Within LDA, BaSnHf₂O₆ (Pmm2, #25) (remark: doubtful) is found to have a m_h* (harmonic average over directions) of 2.323 m₀. AlB₃N₄ (P6̄m2, #187) (pressure: 2 GPa) was studied in LDA, where its electron effective mass m* equals 0.53 m₀. InGaZnO₄ (R3m, #160) (-4.5% [0001] uniaxial strain, lateral dimensions fixed) was studied in PET-OMAD-S (machine-learned potential), where its total energy per atom referenced to zero strain equals 19.84 meV atom⁻¹ and its uniaxial stress (tension positive) equals -12.49 GPa. A 2D sheet of BiSb₃S₆ was studied in AM05, where its ionisation energy equals 5.8 eV. Within BLYP, Cd₃HgZn₂Te₆ (P3m1, #156) (pressure: 1.5 GPa) is found to have an electron effective mass m* of 0.05 m₀. Na₃AlP₂ (C2/c, #15) ((001) plane strained biaxially by -4.5%, remaining dimensions unchanged) was studied in LDA, where its electron effective mass m* equals 0.48 m₀. Within LDA, Si₂SeCTe₅ (P3m1, #156) (pressure: 1 GPa) (remark: doubtful) is found to have a density of states within about 0.2 eV of the Fermi energy of 0.158 states/eV per atom. Within rSCAN, rock-salt SnSe (Fm-3m) (-2.4% biaxial strain in the (110) plane) is found to have a total energy per atom referenced to zero strain of 10.91 meV atom⁻¹ and a ⟨σ_∥⟩ (tension positive) of -2.756 GPa. Within GGA-PBE, cubic Rb2SiF6 (Fm-3m) is found to have a V/N of 18 A^3/atom. Within GGA-PBEsol, 4H-BaRuO₃ is found to have a lattice parameter along the a axis of 5.675 Å, a cell length c of 9.439 Å, a density of 7.225 g/cm^3, a mean nearest-neighbour (NN) spacing of 2.152 Å, a smallest first-neighbour distance of oxygen of 1.976 Å and a d_max from O to its first coordination shell of 1.988 Å. In experiments on it, a = 5.73, c = 9.5 Å (4H, ceramic). Within PET-MAD-S 1.6 (machine-learned potential), nickeline (NiAs) (P6₃/mmc, #194) (pressure: 2.5 GPa) (remark: without LO-TO splitting) is found to have an ω_max(Γ) of 306 1/cm. ZrHfSiGe (Pmmm, #47) was studied in r²SCAN, where its ΔE_f equals -0.5 eV per atom. Within LDA, a 2D sheet of Ga₂S₃ is found to have an ionisation energy of 6.5 eV. YNbSi₂ (Pmn2₁, #31) was studied in PET-MAD-S 1.6 (machine-learned potential), where its lowest optical-branch frequency at the BZ center (negative for an imaginary mode) equals 124.2 1/cm. Sn₅C₃ (P4̄3m, #215) was studied in MACE-MPA-0 (machine-learned potential) (remark: without LO-TO splitting), where its ω_max(Γ) equals 503 1/cm. Ga₂SbBi (R3m, #160) was studied in r2SCAN+SOC, where its DOS(E_F) equals 0.033 states/eV per atom. Within GGA-PBE, Co₂Pd (Immm, #71) ((001) biaxial strain, ε = +3%) is found to have a net spin moment of 1.3 μ_B/atom. Within r²SCAN, Ge₃N₄ (I4̄3d, #220) is found to have a V/N of 11 A^3/atom. Li2MnF4 (P4322) was studied in PBE+U, where its calculated gap between occupied and unoccupied bands at the sampled k-points (may overestimate the band gap, reported as 0 below 0.1 eV) equals 4.37 eV. Within PET-OMat-S (machine-learned potential), Ti₂NbVSi₄ (Pmm2, #25) is found to have a lowest optical-branch frequency at the BZ center (negative for an imaginary mode) of 25.27 1/cm. Within revTPSS, RuPdGeSi (P4mm, #99) (remark: doubtful: it includes the strain energy of another functional's geometry) is found to have a ΔE_f of -0.4 eV per atom. A 2D sheet of InSe was studied in GGA-PBEsol (remark: without LO-TO splitting), where its ω_max(Γ) equals 227 1/cm. Within GGA-PBEsol, Ge₃S₂Se (P2/m, #10) is found to have a density of 5.048 g/cm^3, a mean nearest-neighbour (NN) spacing of 2.689 Å, a lattice parameter along the a axis of 6.625 Å, a b-axis length of 3.824 Å, a cell length c of 9.374 Å and an angle between the a and c axes of the conventional cell of 90.02 °. Within GGA-PBEsol, Heusler VMn₂Al (Fm3̄m, #225) (remark: doubtful) is found to have a density of states within about 0.2 eV of the Fermi energy of 0.719 states/eV per atom, a mean Fermi velocity ⟨v_F⟩ of 2.219 10⁵ m/s, an electron spin polarization in an energy window around E_F of -91.33 % and a largest atomic spin magnetic moment of 1.325 μ_B. As measured, it has an ordered moment of 1.5 μB (L21, for Mn, 298 K, neutron powder diffraction). Within GGA-PBEsol, Ca2Ir2O5 (P4/mmm) is found to have a density of states within about 0.2 eV of the Fermi energy of 0.637 states/eV per atom, an electron spin polarization in an energy window around E_F of -26.16 % and a largest atomic spin magnetic moment of 0.452 μ_B. CoNiAl₃ (R3m, #160) ((0001) biaxial strain, ε = -2%) was studied in GGA-PBEsol, where its lattice strain perpendicular to the (0001) planes equals 2.293 %. Sr₂CaTi₂O₇ (I4mm, #107) (+1.5% [001] uniaxial strain, lateral dimensions fixed) was studied in GGA-PBE, where its m_h* (harmonic average over directions) equals 1.379 m₀, its total energy per atom referenced to zero strain equals 1.974 meV atom⁻¹ and its uniaxial stress (tension positive) equals 3.541 GPa. Within GGA-PBEsol, ReMoO₆ (P4/mmm, #123) ((001) biaxial strain, ε = -1%) is found to have a density of states within about 0.2 eV of the Fermi energy of 0.157 states/eV per atom, a total energy per atom referenced to zero strain of 6.115 meV atom⁻¹ and a ⟨σ_∥⟩ (tension positive) of -7.039 GPa. Within GGA-PBEsol, 2H-CuGaO₂ (P6₃/mmc, #194) is found to have an ε(0) of 10. TaNbC (P3m1) was studied in LDA (remark: doubtful), where its mean Fermi velocity ⟨v_F⟩ equals 2.896 10⁵ m/s. GeF₂ (Pnma, #62) was studied in GLLB-SC, where its electron effective mass m* equals 1.00 m₀. A sheet of GeSb2S2Te2 (+0.8% biaxial strain in its plane) was studied in rVV10 (remark: doubtful), where its conduction band minimum below the vacuum level equals 5.7 eV.